Simulation summary

CaMgAg3AuIn2 [No. 8] by PET-OMat-S (machine-learned potential) (remark: doubtful) => formation energy referenced to the R-3m phases of CaMgAu4In2 and CaMgAg4In2 5.158 meV/atom
Ca2Mg2Ag3Au5In4 [Cm] by PET-OMat-S (machine-learned potential) (remark: doubtful) => formation energy referenced to the R-3m phases of CaMgAu4In2 and CaMgAg4In2 -19.11 meV/atom